Computed values

Q: What does BEEF-vdW give for the (100) facet of Cu8In (I4/mmm, #139) (15.5 Å film)?
A: The WF is 4.49 eV.

Q: What does HSE12s give for a thin (10-11)-oriented layer of hafnium diboride (about 15 Å thick)?
A: The WF is 4.31 eV.

Q: What does MACE-MPA-0+D3(BJ) (machine-learned potential) give for P substituting for N (site 5 of 8) in YSc4In3N8 (Pm) (1 in 16)?
A: The energy of substitution is 1.90 eV.

Q: What does HSE06 give for S substituting for C (site 1 of 4) in Si2C (Cm) (1 in 12) (remark: doubtful: it includes the strain energy of another functional's geometry)?
A: The energy of substitution is 1.26 eV.